| crystal | space group | system | method | remark | result |
|---|---|---|---|---|---|
| NiB | C2/c, monoclinic | neutral antisite B on the Ni sublattice, 32-atom simulation cell | r2SCAN+rVV10 | - | density of states within about 0.4 eV of the Fermi energy 0.336 states/eV per atom |
| Ti7VSi8 | Pmmm, orthorhombic | substitutional Ta impurity at the Ti site (site 5 of 5), 1 in every 14 substituted | SCAN+rVV10 | doubtful: it includes the strain energy of another functional's geometry | substitution energy E_sub 0.66 eV |
| NbSn2Se2S4 | C2/m, monoclinic | - | rVV10 | - | density of states within about 0.4 eV of the Fermi energy 0.360 states/eV per atom; mixing energy relative to NbSn2S6 and NbSn2Se6 in the C2/m structure 9.485 meV atom⁻¹ |
| RbKScSbTe4 | P2/m, monoclinic | - | r²SCAN | doubtful | orientationally averaged effective hole mass (harmonic average) 0.534 m₀ |
| Fe6BSi2 | P31m | neutral Si vacancy, 27-atom cell, from the pure elements | N12 | doubtful: it includes the strain energy of another functional's geometry | ΔEf 3.61 eV |
| WMnPd14 | P4/mmm, tetragonal | neutral Pd vacancy (site 4 of 5), 32-atom simulation cell | HISS | doubtful: the cells may be in different spin or electronic states, so their differences needn't come from the stated change | density of states within about 0.4 eV of the Fermi energy 0.451 states/eV per atom; spin polarization around the Fermi energy -19.89 %; total magnetic moment per cell 10.16 μ_B |
| InGaAl4P2Sb4 | Cm, monoclinic | - | HSE | - | orientationally averaged effective hole mass (harmonic average) 0.201 m₀; Hill-averaged shear modulus GH 35.97 GPa; VRH-averaged elastic modulus E 90.42 GPa; mixing energy relative to GaAl2PSb2 and InAl2PSb2 in the Imm2 structure 1.134 meV atom⁻¹; Poisson's ratio from the Hill-averaged bulk and shear moduli 0.257; empirical-model Hv 5.431 GPa |
| NbMnFeAl(110) | F-43m, cubic | 8.3 Å thick film | GGA-PBEsol | - | average nearest-neighbour interatomic distance 2.486 Å; slab thickness d between the centres of the outermost atoms 6.449 Å; smallest interatomic separation 2.425 Å |